Calculated properties

Compound	Symmetry	System	Theory	Remark	Result
KCNS	Pbcm	(010) surface, 16.4 Å film	LDA	-	electron affinity 2.17 eV
tetragonal Y2Ir4GaGe3	P-4m2	neutral Ga-on-Y antisite (Ga(Y)), 30-atom cell	PBEsol	-	density of states within about 0.4 eV of the Fermi level 0.436 states/eV per atom
LaCuCoP2	I-4m2	-	PBEsol	-	volume 15.5 Å³/atom
orthorhombic InPd4Bi2Sb	Imm2	-	r2SCAN+SOC	doubtful: it includes the strain energy of another functional's geometry	formation energy -0.36 eV/atom